DFT results

| Compound | Symmetry | System | Theory | Result |
|---|---|---|---|---|
| AgRhCuSi | F-43m | - | r2SCAN | electronic density of states near the Fermi level (within about 0.2 eV) 0.435 states/eV per atom; avg. Fermi velocity vF 7.619 10⁵ m/s; direction-averaged Drude plasma frequency 7.368 eV; (ρλ)_avg over directions 7.573 10⁻¹⁶ Ω m² |
| Sr3ZnMg3Si2 | P-62m | on the lattice of Sr3ZnAl3Si2 | PBEsol+D3(BJ) | electronic density of states near the Fermi level (within about 0.2 eV) 0.713 states/eV per atom |